Within rev-vdW-DF2, the band of the C-H stretch of CH bonded to two C and Ru (the lower in wavenumber of 2 such; 2 modes per cell) at the reacting site after the step Ru(chd)(CO)3 → Ru(chd)(CO)2* + CO (chd = 1,3-cyclohexadiene) on β-Si3N4(0001) with surface densities of 6.0 nm⁻² for NH2 and 6.0 nm⁻² for NH (cell area 1.5 nm²) (remark: the product may have lower forms) is found to have a mean bond length ⟨r⟩ of the stretching bonds of 1.098 Å.

The band of the antisymmetric N-C stretch of CH3 bonded to N (mixed with the rock of CH3 bonded to N; the lower in wavenumber of 2 such; one mode per cell) at the reacting site before the step O-Hf(C5H5)(NMe2)2* → O-HfH(C5H5)(NMe2)* + MeN=CH2 (earlier: HfCp(NMe2)3 binds at O-H and loses NMe2 as HNMe2) on α-cristobalite SiO2(101) with 4.9 single silanols per nm² (1.6 nm² cell) was studied in rev-vdW-DF2, where its mean bond length ⟨r⟩ of the stretching bonds equals 1.467 Å.

Within GGA-PBEsol, the band of the symmetric Si-C stretch of CH3 bonded to Si (one mode per cell) at the reacting site after the step SiMe3* → SiMe2* + Me* (earlier: SiMe3(NMe2) dissociates at its bond to NMe2) on bare iridium (111) substrate (cell area 1.0 nm²) (remark: the product may have lower forms) is found to have a mean bond length ⟨r⟩ of the stretching bonds of 1.887 Å.

Within rev-vdW-DF2, the band of the C-H stretch of CH3 bonded to N (the higher in wavenumber of 2 such; one mode per cell) at the reacting site after the step SiMe3(NMe2) → SiMe3* + NMe2* on pristine InP(110) (cell area 1.5 nm²) (remark: the product may have lower forms) is found to have a mean bond length ⟨r⟩ of the stretching bonds of 1.112 Å.

Within GGA-PBEsol, the band of the O-H stretch of hydrogen-bonded OH bonded to two Hf (the higher in wavenumber of 2 such; one mode per cell) at the reacting site after the step N-H* + HfCl4 → N-HfCl3* + HCl on aminated monoclinic HfO2(001) with 3.8 bridging NH2 and 3.8 bridging OH per nm² (cell area 1.1 nm²) (remark: the product may have lower forms) is found to have a mean bond length ⟨r⟩ of the stretching bonds of 1.030 Å.

The band of the symmetric W-F stretch of F bonded to W (one mode per cell) at the reacting site after the step WF6 → WF5* + F* on Ru(0001), with a quarter layer of O in hcp hollows (2×2) (cell area 1.0 nm²) was studied in rev-vdW-DF2 (remark: the product may have lower forms), where its mean bond length ⟨r⟩ of the stretching bonds equals 1.847 Å.

The band of the C-H stretch of CH3 bonded to N (the higher in wavenumber of 2 such; one mode per cell) at the reacting site after the step Ge-H* + Hf(NEtMe)4 → Ge-NEtMe* + HfH(NEtMe)3 on H/Ge(100)-(2×1) at 1 ML coverage (one H on each dimerized Ge) (cell area 1.3 nm²) was studied in r²SCAN+rVV10 (remark: the product may have lower forms), where its mean bond length ⟨r⟩ of the stretching bonds equals 1.095 Å and its Cartesian spring constant between the bonded atoms along the internuclear axis equals 28.9 eV/Å².

Within r²SCAN+rVV10, the band of the N-C stretch of CH3 bonded to N (mixed with the C-C stretch of CH3 bonded to C; the 3rd highest in wavenumber of 3 such; 2 modes per cell) at the reacting site after the step N-H* + Hf(NEtMe)4 → N-Hf(NEtMe)3* + HNEtMe on AlN(10-10) surface with each top-layer Al capped by one NH2 and each top-layer N by one H (cell area 0.9 nm²) (remark: the product may have lower forms) is found to have a mean bond length ⟨r⟩ of the stretching bonds of 1.459 Å.

The band of the Mo-Cl stretch of Cl bonded to Mo (mixed with the skeletal bend at Mo bonded to Cl, two O and S; one mode per cell) at the reacting site after the step S-H* + MoO2Cl2 → S-MoO2Cl* + HCl on mixed adlayer of H2S, SH and H on sphalerite-structure ZnS(110), formed by adsorbing one molecule per top-layer Zn and dissociating a third of the molecules (cell area 1.2 nm²) was studied in r²SCAN+rVV10 (remark: the product may have lower forms), where its mean bond length ⟨r⟩ of the stretching bonds equals 2.270 Å and its Cartesian spring constant between the bonded atoms along the internuclear axis equals 14.9 eV/Å².

The band of the O-H stretch of OH bonded to Si (3 modes per cell) at the reacting site before the step O-H* + MoO2Cl2 → O-MoO2Cl* + HCl on Si0.5Ge0.5(100) decorated with OH on each dimer's Si atom and H on its Ge atom, zigzag along the row (cell area 1.2 nm²) was studied in r²SCAN+rVV10 (remark: one random arrangement of the alloy), where its mean bond length ⟨r⟩ of the stretching bonds equals 0.962 Å and its Cartesian spring constant between the bonded atoms along the internuclear axis equals 49.6 eV/Å².

The band of the O-H stretch of hydrogen-bonded OH bonded to Si (one mode per cell) at the reacting site after the step O-Si(SiCl3)Cl2* + H2O → O-Si(SiCl3)Cl(OH)* + HCl (earlier: Si2Cl6 binds at O-H and loses Cl as HCl; SiCl3 = trichlorosilyl) on amorphous InGaZnO4 surface carrying 6.9 × 10¹⁴ OH/cm² (cell area 1.2 nm²) was studied in r²SCAN+rVV10 (remark: one small patch, and a learned potential made the glass; the product may have lower forms), where its mean bond length ⟨r⟩ of the stretching bonds equals 0.997 Å, its Cartesian spring constant between the bonded atoms along the internuclear axis equals 33.9 eV/Å² and its length of the H···O hydrogen bond equals 1.66 Å.

Within GGA-PBEsol, the band of the C-H stretch of CH2 bonded to C and three Mo (the higher in wavenumber of 2 such; one mode per cell) at the reacting site after the step Et* → CH2=CH2* + H* (earlier: Et is adsorbed alone) on bare molybdenum (110) substrate (cell area 1.1 nm²) (remark: the product may have lower forms) is found to have a mean bond length ⟨r⟩ of the stretching bonds of 1.109 Å.

Within GGA-PBEsol, the band of the antisymmetric C-H stretch of CH3 bonded to Si (6 modes per cell) at the reacting site after the step SiMe3(NMe2) → SiMe3* + NMe2* on W(110) with 0.5 ML O in threefold hollows, (2×1) (cell area 1.1 nm²) (remark: the product may have lower forms) is found to have a mean bond length ⟨r⟩ of the stretching bonds of 1.103 Å.

The band of the Sn-B stretch of BH2 bonded to Si and Sn (one mode per cell) at the reacting site after the step BH3(g) → BH2* + H* (at the two atoms of one dimer (bare Si and bare Sn)) on Si(001)-2×1 surface without adsorbates (cell area 2.4 nm²) was studied in GGA-PBEsol (remark: the product may have lower forms), where its mean bond length ⟨r⟩ of the stretching bonds equals 2.193 Å.

Within GGA-PBEsol, the band of the O-H stretch of hydrogen-bonded OH bonded to three Al (the 3rd highest in wavenumber of 3 such; one mode per cell) at the reacting site after the step O-H* + SiMe3(NMe2) → O-SiMe3* + HNMe2 on hydroxyl-covered α-Al2O3(1-102) with terminal OH at 4.1/nm² and bridge-bonded OH at 4.1/nm² (cell area 1.2 nm²) (remark: the product may have lower forms) is found to have a mean bond length ⟨r⟩ of the stretching bonds of 1.059 Å.

Within GGA-PBEsol, the band of the O-H stretch of hydrogen-bonded OH bonded to two Zr (the higher in wavenumber of 2 such; 2 modes per cell) at the reacting site after the step O-H* + SiMe3(NMe2) → O-SiMe3* + HNMe2 on hydroxylated monoclinic ZrO2(001), with 7.5 bridging OH per nm² (1.1 nm² cell) (remark: the product may have lower forms) is found to have a mean bond length ⟨r⟩ of the stretching bonds of 1.000 Å.